DFT results

Crystal & Symmetry & Case & Theory & Result \\
\hline
Sn$_4$GeSe$_5$ & I4, tetragonal & $\mathrm{Pb_{Ge}}$, 1-in-4 replacement & DFT (r2SCAN) & a 9.463 angstrom; unit-cell parameter c 6.056 angstrom; average nearest-neighbor distance at the 5-coordinate dopant site 3.019 angstrom; change in cell volume per atom 1.180 % \\
InGeS$_3$ & P-31m, trigonal & - & HSE06+D3 & a 6.281 angstrom; unit-cell parameter c 6.704 angstrom; density ρ 4.113 g/cm³; mean distance to the closest neighbouring atom 2.306 angstrom; average interlayer distance d 6.704 angstrom \\
Cs$_2$SnCl$_4$Br$_2$ & I4/mmm, tetragonal & $\mathrm{O_{Cl}}$, 1-in-16 replacement & hybrid DFT (HSE06) & a 7.734 angstrom; unit-cell parameter c 10.63 angstrom; ⟨d$_{NN}$⟩ at the dopant site 2.011 angstrom; change in cell volume per atom 0.009 % \\
PdTeI & P42/mmc & Se substituting for Te, 1 in 8 & DFT (r2SCAN) & a 7.959 angstrom; unit-cell parameter c 5.669 angstrom; average nearest-neighbor distance at the 4-coordinate dopant site 2.666 angstrom; change in cell volume per atom -1.028 % \\
ThBrCl & P2$_1$/m, monoclinic & $\mathrm{Se_{Br}}$, 1-in-8 replacement & r2SCAN+D3(BJ) & a 6.358 angstrom; cell length b 3.718 angstrom; unit-cell parameter c 7.239 angstrom; average nearest-neighbor distance at the 3-coordinate dopant site 2.870 angstrom; change in cell volume per atom 1.841 % \\
Sr₆AuN & C2/m & sulfur on the nitrogen site (S_N), 1 in every 4 substituted & DFT (r2SCAN) & a 7.392 angstrom; cell length b 12.78 angstrom; unit-cell parameter c 7.265 angstrom; average nearest-neighbor distance at the 6-coordinate dopant site 2.994 angstrom; change in cell volume per atom 2.889 % \\
NaMgSb & P4/nmm, tetragonal & $\mathrm{Cd_{Na}}$, Cd doping level: 25% & DFT (r2SCAN) & a 4.636 angstrom; unit-cell parameter c 7.465 angstrom; average nearest-neighbor distance at the 13-coordinate dopant site 3.555 angstrom; change in cell volume per atom -2.509 % \\
karrooite (MgTi$_2$O$_5$) & Cmcm, orthorhombic & $\mathrm{Ga_{Mg}}$, Ga doping level: 25% & DFT (r2SCAN) & a 3.723 angstrom; cell length b 9.722 angstrom; unit-cell parameter c 10.05 angstrom; average nearest-neighbor distance at the 6-coordinate dopant site 2.034 angstrom; change in cell volume per atom 0.167 % \\
TaNb2W4Mo & Pmmm & Ti substituting for Nb, 1 in 8 & DFT (r2SCAN) & a 4.519 angstrom; cell length b 4.540 angstrom; unit-cell parameter c 6.413 angstrom; average nearest-neighbor distance at the 8-coordinate dopant site 2.774 angstrom; change in cell volume per atom -0.403 % \\
ZnInNO & Pmc2$_1$, orthorhombic & - & DFT (r2SCAN) & a 3.456 angstrom; cell length b 5.817 angstrom; unit-cell parameter c 5.468 angstrom; density ρ 6.351 g/cm³; mean distance to the closest neighbouring atom 2.035 angstrom; average distance from N to its 4 nearest neighbors 2.055 angstrom \\
CaScBi$_2$ & R-3m, rhombohedral & $\mathrm{Sn_{Bi}}$, 1-in-14 replacement & DFT (r2SCAN) & a 4.441 angstrom; unit-cell parameter c 21.79 angstrom; average nearest-neighbor distance at the 6-coordinate dopant site 3.080 angstrom; change in cell volume per atom 1.724 % \\
RbCrC$_2$O$_6$ & R-3, rhombohedral & $\mathrm{Si_{C}}$, 1-in-8 replacement & hybrid DFT (HSE06) & a 4.856 angstrom; unit-cell parameter c 19.35 angstrom; average nearest-neighbor distance at the 3-coordinate dopant site 1.562 angstrom; change in cell volume per atom 2.240 % \\
GeS2 & P42/nmc & Se substituting for S, 1 in 16 & r2SCAN+D3(BJ) & a 3.488 angstrom; unit-cell parameter c 11.05 angstrom; average nearest-neighbor distance at the 2-coordinate dopant site 2.352 angstrom; change in cell volume per atom 1.064 % \\
Mo4SSe6Te & P3m1 & Cl substituting for Se (site 2 of 6), 1 in 24 & r2SCAN+D3(BJ) & a 3.304 angstrom; unit-cell parameter c 26.13 angstrom; average nearest-neighbor distance at the 3-coordinate dopant site 2.480 angstrom; change in cell volume per atom -0.526 % \\
AgBiSnS$_4$ & Imma, orthorhombic & $\mathrm{Sb_{Sn}}$, 1-in-4 replacement & DFT (r2SCAN) & a 7.779 angstrom; cell length b 7.957 angstrom; unit-cell parameter c 11.19 angstrom; average nearest-neighbor distance at the 6-coordinate dopant site 2.672 angstrom; change in cell volume per atom 0.450 % \\
CdHg$_4$SeTe$_4$ & Imm2, orthorhombic & - & DFT (r2SCAN) & a 4.605 angstrom; cell length b 4.607 angstrom; unit-cell parameter c 32.26 angstrom; density ρ 7.299 g/cm³; mean distance to the closest neighbouring atom 2.800 angstrom; shortest interatomic distance d$_{min}$ 2.719 angstrom \\
Sr$_2$NiGe$_2$ & C2/m, monoclinic & - & DFT (r2SCAN) & a 11.72 angstrom; cell length b 4.340 angstrom; unit-cell parameter c 10.82 angstrom \\
Ca$_4$Au$_3$Sb & I4/mmm, tetragonal & - & DFT (r2SCAN) & a 5.236 angstrom; unit-cell parameter c 14.46 angstrom \\
Cd$_8$Se$_3$Te$_5$ & P3m1, trigonal & $\mathrm{I_{Te}}$ (site 1 of 5), I doping level: 20% & DFT (r2SCAN) & a 4.523 angstrom; unit-cell parameter c 30.55 angstrom; average nearest-neighbor distance at the 4-coordinate dopant site 3.105 angstrom; change in cell volume per atom 3.053 % \\
Ga$_2$AlPAs$_2$ & Imm2, orthorhombic & -1% biaxial strain in the (010) plane, {100} in the parent tetragonal cell & DFT-PBEsol & a 3.921 angstrom; cell length b 3.985 angstrom; unit-cell parameter c 16.57 angstrom \\
Cr2Se2ClI & Pmm2 & - & r2SCAN+rVV10 & a 3.649 angstrom; cell length b 5.018 angstrom; unit-cell parameter c 7.975 angstrom; density ρ 4.824 g/cm³; mean distance to the closest neighbouring atom 2.507 angstrom; average interlayer distance d 7.975 angstrom \\
Cu3Au-type Ni$_3$Sn & - & $\mathrm{Ru_{Sn}}$, 1-in-8 replacement & DFT (r2SCAN) & a 3.677 angstrom; average nearest-neighbor distance at the 12-coordinate dopant site 2.546 angstrom; change in cell volume per atom -0.951 % \\
Nb4SnC2S & P-6m2 & - & DFT (r2SCAN) & a 3.299 angstrom; unit-cell parameter c 12.64 angstrom \\
stannite-type Cu$_2$MnGeSe$_4$ & - & $\mathrm{Co_{Cu}}$, 1-in-8 replacement & DFT-PBEsol & a 5.601 angstrom; unit-cell parameter c 11.00 angstrom; average nearest-neighbor distance at the 4-coordinate dopant site 2.317 angstrom; change in cell volume per atom -0.092 % \\
NbIr & P4/mmm & Pd substituting for Ir, 1 in 16 & DFT (r2SCAN) & a 2.857 angstrom; unit-cell parameter c 3.883 angstrom; average nearest-neighbor distance at the 12-coordinate dopant site 2.845 angstrom; change in cell volume per atom 0.126 % \\
Ti2AlC & R3m & Zr substituting for Ti (site 1 of 2), 1 in 14 & DFT (r2SCAN) & a 3.071 angstrom; unit-cell parameter c 20.75 angstrom; average nearest-neighbor distance at the 3-coordinate dopant site 2.230 angstrom; change in cell volume per atom 1.873 % \\
MgCdS$_2$ & P-4m2, tetragonal & - & DFT (r2SCAN) & a 4.085 angstrom; unit-cell parameter c 11.50 angstrom \\
InAl2 & P-3m1 & Ga substituting for Al, 1 in 18 & DFT (r2SCAN) & a 3.026 angstrom; unit-cell parameter c 7.380 angstrom; average nearest-neighbor distance at the 12-coordinate dopant site 3.014 angstrom; change in cell volume per atom 0.435 % \\
ZrBr$_2$I$_2$ & P-1, triclinic & - & r2SCAN+D3(BJ) & a 7.017 angstrom; cell length b 7.697 angstrom; unit-cell parameter c 7.699 angstrom \\
MnPS$_3$ & C2/m, monoclinic & $\mathrm{Sn_{Mn}}$, 1-in-6 replacement & r2SCAN+rVV10 & a 6.120 angstrom; cell length b 10.62 angstrom; unit-cell parameter c 6.809 angstrom; average nearest-neighbor distance at the 6-coordinate dopant site 2.847 angstrom; change in cell volume per atom 3.771 % \\
θ-TaN & P-6m2, hexagonal & $\mathrm{Ba_{Ta}}$, 1-in-18 replacement & DFT (r2SCAN) & a 2.975 angstrom; unit-cell parameter c 2.908 angstrom; average nearest-neighbor distance at the 6-coordinate dopant site 2.457 angstrom; change in cell volume per atom 3.467 % \\
Cu3Au-type PtCu$_3$ & - & $\mathrm{Be_{Pt}}$, 1-in-8 replacement & DFT-PBEsol & a 3.648 angstrom; average nearest-neighbor distance at the 12-coordinate dopant site 2.520 angstrom; change in cell volume per atom -1.479 % \\